Within transition-state theory on rev-vdW-DF2//r2SCAN+rVV10, the reaction MoO2Cl2 → MoO2Cl* + Cl* (opening one of the surface's Si-Si bonds) on dimerized Si(100)-(2×1) surface saturated with one H atom per dimer atom (cell footprint 1.18 nm², gas pressure set to 10 Pa) (remark: this method missed its lab check on sticking probabilities; a lower path may exist; a lower, reacted state exists; a spin crossing wasn't calculated; other bonds change too; with estimated vibrations) is found to have a log10 of the rate constant of the reaction from the adsorbed state in s⁻¹ (250 °C) of 0.2.
The reaction Hf(NMe2)4 → Hf(NMe2)3* + NMe2* (Hf(NMe2)4 = tetrakis(dimethylamido)hafnium) at a full inhibitor layer of diethyl disulfide (bound by Et2S2 → 2 C2H5S*; 2.7 per nm²) on W (110), bare (slab cell with a surface area of 1.48 nm²) was studied in optB88-vdW//r2SCAN+rVV10 (remark: not checked against measurements; a product has no bond to the surface, and might desorb; includes a rearrangement of the surface; the inhibitors move aside, over an unknown barrier), where its reaction energy (from the separated reactants to the adsorbed products) equals -0.07 eV.
Within transition-state theory on rev-vdW-DF2//r2SCAN+rVV10, the reaction O-H* + GaCl3 → O-GaCl2* + HCl at a full inhibitor layer of (dimethylamino)trimethylsilane (bound by SiMe3(NMe2) + H* → SiC3H9* + C2H7N; 2.5 per nm²) on amorphous HfO2 film surface with an areal OH density of 6.7/nm² (cell footprint 1.19 nm², gas pressure set to 10 Pa) (remark: not checked against measurements; from a constrained structure, not a true saddle; one patch of a glass that a learned potential made; the top may be a constrained point on the way into the layer; with estimated vibrations) is found to have a Arrhenius activation energy of the reaction from the adsorbed state (250 °C) of 1.42 eV, a log10 of the rate constant of the reaction from the adsorbed state in s⁻¹ (250 °C) of -0.6 and a log10 of the reaction probability per collision (250 °C) of -4.5.
The reaction [C4H7O]* + MoCl5 → Cl* + [C4H7O]MoCl4* at a full inhibitor layer of butanal (bound by butanal → C4H7O* + ½ H2; 6.1 per nm²) on Co (0001), bare (cell footprint 1.47 nm², gas pressure set to 10 Pa) was studied in transition-state theory on rev-vdW-DF2//r2SCAN+rVV10 (remark: not checked against measurements; a structure isn't fully relaxed; an upper limit; from a constrained structure, not a true saddle; the adsorbed precursor is ionized, so this holds only at about one per cell; the top may be a constrained point on the way into the layer; the true top may be higher; with estimated vibrations), where its log10 of the rate constant of the reaction from the adsorbed state in s⁻¹ (400 °C) equals -15.9.
Within rev-vdW-DF2//r2SCAN+rVV10, the reaction [C2H5O]* + Hf(NMe2)4 → NMe2* + [C2H5O]Hf(NMe2)3 (Hf(NMe2)4 = tetrakis(dimethylamido)hafnium) at a full inhibitor layer of ethanol (bound by EtOH + OH* → C2H5O* + H2O; 5.7 per nm²) on wurtzite-type CoO(0001) surface with a bridging OH coverage of 5.7 nm⁻² (model of the native oxide of Co) (slab cell with a surface area of 1.40 nm²) (remark: not checked against measurements; other bonds change too; this method nearly closes the oxide's gap) is found to have a reaction energy (from the separated reactants to the adsorbed products) of -0.51 eV and a reaction energy (from the separated reactants to the separated products) of 0.02 eV.
The reaction Mo(PhEt)2 → Mo(PhEt)* + PhEt (Mo(PhEt)2 = bis(ethylbenzene)molybdenum) on (101) surface of α-cristobalite SiO2 with an areal chlorine density of 4.9 nm⁻² (slab cell with a surface area of 1.63 nm²) was studied in ωB97M-V//r2SCAN+rVV10 (remark: not checked against measurements), where its reaction energy (from the separated reactants to the separated products) equals 2.19 eV.
Within transition-state theory on rev-vdW-DF2//r2SCAN+rVV10, the reaction Mo(CO)6 → Mo(CO)5* + CO* at a full inhibitor layer of trichloro(propyl)silane (bound by Si(nPr)Cl3 → SiC3H7Cl2* + Cl*; 1.7 per nm²), less one molecule per cell, on clean TiN(100) (cell footprint 1.78 nm², gas pressure set to 10 Pa) (remark: not checked against measurements; its electronic state is in doubt; the product can fall back, so it assumes a further step that takes 1 s; with estimated vibrations) is found to have a log10 of the net rate per site in s⁻¹, ignoring competing reactions (150 °C) of -11.6, a log10 of the net rate per site in s⁻¹, ignoring competing reactions (250 °C) of -12.4 and a log10 of the net rate per site in s⁻¹, ignoring competing reactions (350 °C) of -13.0.
Within r2SCAN+rVV10, the reaction C3H4F3S* → C3H4F3* + S* at a full inhibitor layer of CF3C2H4SH (bound by CF3C2H4SH → C3H4SF3* + ½ H2; 6.1 per nm²) on Cu (111), bare (slab cell with a surface area of 1.48 nm²) (remark: this method missed its lab check on layers' densities and losses; a structure isn't fully relaxed) is found to have an activation barrier of 1.54 eV.
Bis(cyclopentadienyl)cobalt adsorbed on a full inhibitor layer of acetylacetone (enol) (bound by Hacac → C5H7O2* + ½ H2; 2.5 per nm²), less one molecule per cell, on bare Ru(0001) (1.57 nm² cell) was studied in optB88-vdW//r2SCAN+rVV10 (remark: not checked against measurements), where its molecular adsorption energy (negative if bound) equals -1.26 eV.
The reaction O-[C4H12NSi]* + MoCl5 → O-MoCl4* + [C4H12NSi]Cl at a full inhibitor layer of bis(dimethylamino)dimethylsilane (bound by SiMe2(NMe2)2 + H* → SiC4H12N* + C2H7N; 2.0 per nm²), less one molecule per cell, on native oxide of molybdenum, modeled as amorphous MoO3 with 4.1 OH per nm² (slab cell with a surface area of 1.46 nm²) was studied in r2SCAN+rVV10 (remark: an unconfirmed saddle; one patch of a glass that a learned potential made), where its Bader charge of the reacting O atom at the transition state equals -1.22 e, its Bader charge of the reacting Si atom at the transition state equals 2.99 e, its Bader charge of the reacting Mo atom at the transition state equals 2.21 e and its Bader charge of the reacting Cl atom at the transition state equals -0.67 e.
Within transition-state theory on r2SCAN+rVV10, the reaction Hf(NMe2)4 → C8H23HfN4* + H* (by C-H scission; Hf(NMe2)4 = tetrakis(dimethylamido)hafnium) at a full inhibitor layer of butanal (bound by butanal → C4H7O* + ½ H2; 5.4 per nm²) on Pt (111), bare (cell footprint 1.67 nm², gas pressure set to 10 Pa) (remark: not checked against measurements; a product has no bond to the surface, and might desorb; an unconfirmed saddle; the inhibitors move aside, over an unknown barrier; the reference layer relaxed to a lower form; with estimated vibrations) is found to have a log10 of the reverse rate constant in s⁻¹ (250 °C) of 7.5.
The reaction O-H* + HfCl4 → O-HfCl3* + HCl at a full inhibitor layer of butanethiol (bound by BuSH + OH* → C4H9S* + H2O; 3.8 per nm²), less one molecule per cell, on disordered RuO2 layer on Ru(0001), with 3.8 OH per nm² (a model of ruthenium's native oxide) (1.57 nm² cell) was studied in r2SCAN+rVV10 (remark: not checked against measurements; its electronic state is in doubt; one patch of a glass that a learned potential made; the reference layer relaxed to a lower form), where its transition-state energy (relative to the separated reactants) equals -0.68 eV, its activation barrier (from the adsorbed state) equals 1.07 eV, its shift of the transition-state energy by the inhibitor (inhibited less uninhibited surface, each at its best site) equals 0.67 eV, its reaction energy (from the separated reactants to the adsorbed products) equals -0.91 eV and its reaction energy (from the separated reactants to the separated products) equals -0.58 eV.
The reaction C10H23OSi* + H2 → C10H24OSi + H* at a full inhibitor layer of (dimethylamino)dimethyl(octyl)silane (bound by SiMe2(nOct)(NMe2) + H* → SiC10H23* + C2H7N; 2.7 per nm²) on amorphous Al2O3 with 7.2 OH per nm² (1.11 nm² cell, gas at 10 Pa) was studied in transition-state theory on r2SCAN+rVV10 (remark: this method missed its lab check on layers' densities and losses; crowded by its periodic images; one patch of a glass that a learned potential made; the slab has a lower form), where its log10 of the reverse rate constant in s⁻¹ (250 °C) equals 12.4 and its log10 of the reaction probability per collision (250 °C) equals -19.6.
Within rev-vdW-DF2//r2SCAN+rVV10, the reaction Ru(EtCp)2 → C14H17Ru* + H* (by C-H scission; Ru(EtCp)2 = bis(ethylcyclopentadienyl)ruthenium) at a full inhibitor layer of (dimethylamino)trimethylsilane (bound by SiMe3(NMe2) → SiC5H14N* + ½ H2; 2.0 per nm²), less one molecule per cell, on Rh (111), bare (slab cell with a surface area of 0.99 nm²) (remark: not checked against measurements; its electronic state is in doubt; r2SCAN+rVV10's magnetism here may be an artefact) is found to have a transition-state energy (relative to the separated reactants) of -0.28 eV, a shift of the transition-state energy by the inhibitor (inhibited less uninhibited surface, each at its best site) of 1.15 eV and a reaction energy (from the separated reactants to the adsorbed products) of -1.00 eV.
The reaction N-H* + HfCl4 → N-HfCl3* + HCl at a full inhibitor layer of octylphosphonic acid (bound by OctPO3H2 + NH2* → PC8H18O3* + NH3; 4.3 per nm²) on amorphous Si3N4 with 4.3 NH2 and 4.3 NH per nm² (1.16 nm² cell, gas at 10 Pa) was studied in transition-state theory on rev-vdW-DF2//r2SCAN+rVV10 (remark: not checked against measurements; from a constrained structure, not a true saddle; its edge-sharing tetrahedra may be unusually reactive; one patch of a glass that a learned potential made; the final products' energy is unknown; the slab has a lower form; with estimated vibrations), where its log10 of the net rate per site in s⁻¹, ignoring competing reactions (150 °C) equals -44.0, its log10 of the net rate per site in s⁻¹, ignoring competing reactions (250 °C) equals -36.0 and its log10 of the net rate per site in s⁻¹, ignoring competing reactions (350 °C) equals -30.5.
Within RPBE//r2SCAN+rVV10, the reaction HfCp(NMe2)3 → Hf(NMe2)3* + C5H5* (HfCp(NMe2)3 = (cyclopentadienyl)tris(dimethylamido)hafnium) on clean TiC(100) (slab cell with a surface area of 1.21 nm²) (remark: not checked against measurements) is found to have a reaction energy (from the separated reactants to the adsorbed products, with the surface annealed) of 2.44 eV.
Within transition-state theory on r2SCAN+rVV10, the reaction [C4H9S]* + ZnEt2 → Et* + [C4H9S]ZnEt (ZnEt2 = diethylzinc) at a full inhibitor layer of butanethiol (bound by BuSH → C4H9S* + ½ H2; 5.9 per nm²) on Mo (110), bare (cell footprint 1.54 nm², gas pressure set to 10 Pa) (remark: not checked against measurements; from a constrained structure, not a true saddle; the products lie above the transition state; the top may be a constrained point on the way into the layer; with estimated vibrations) is found to have a log10 of the net rate per site in s⁻¹, ignoring competing reactions (150 °C) of -28.0, a log10 of the net rate per site in s⁻¹, ignoring competing reactions (250 °C) of -21.7 and a log10 of the net rate per site in s⁻¹, ignoring competing reactions (350 °C) of -17.5.
The reaction [C6H6N]* + MoCl5 → Cl* + [C6H6N]MoCl4 at a full inhibitor layer of aniline (bound by aniline + OH* → C6H6N* + H2O; 4.9 per nm²), less one molecule per cell, on hydroxylated wurtzite ZnO(0001), with 5.6 bridging OH per nm² (1.44 nm² cell, gas at 10 Pa) was studied in transition-state theory on optB88-vdW//r2SCAN+rVV10 (remark: not checked against measurements; from a constrained structure, not a true saddle; in the adsorbed product the ligand only bridges to the surface; its electronic state is in doubt; other bonds change too; the adsorbed precursor is ionized, so this holds only at about one per cell; the polar slab has an unscreened field; the reference layer relaxed to a lower form; with estimated vibrations), where its log10 of the net rate per site in s⁻¹, ignoring competing reactions (250 °C) equals -7.6, its log10 of the net rate per site in s⁻¹, ignoring competing reactions (400 °C) equals -6.1 and its log10 of the net rate per site in s⁻¹, ignoring competing reactions (550 °C) equals -5.1.
Within transition-state theory on optB88-vdW//r2SCAN+rVV10, the reaction O-H* + MoO2Cl2 → O-MoO2Cl* + HCl at a full inhibitor layer of (dimethylamino)trimethylsilane (bound by SiMe3(NMe2) + H* → SiC3H9* + C2H7N; 2.3 per nm²), less one molecule per cell, on hydroxylated rutile SnO2(110) surface, terminal OH density 4.7 nm⁻² and bridging OH density 4.7 nm⁻² (cell footprint 1.29 nm², gas pressure set to 10 Pa) (remark: not checked against measurements; sensitive to the slab's thickness; with estimated vibrations) is found to have a log10 of the net rate per site in s⁻¹, ignoring competing reactions (250 °C) of 1.4, a log10 of the net rate per site in s⁻¹, ignoring competing reactions (400 °C) of 1.0 and a log10 of the net rate per site in s⁻¹, ignoring competing reactions (550 °C) of 0.8.